Simulation summary

C8H16Cl2CuHg2N8 (P-1, triclinic) / r2SCAN+rVV10 / electron effective mass m* 30.00 m₀
HoRb4Se8Tm3 (R-3m, rhombohedral) / r2SCAN+rVV10 / electron effective mass m* 0.51 m₀
Ba2P3 (P21/c, monoclinic) / r2SCAN+rVV10 / electron effective mass m* 1.70 m₀
Br6Cs3In2Tl (C2/m, monoclinic) / r2SCAN+rVV10 / electron effective mass m* 0.49 m₀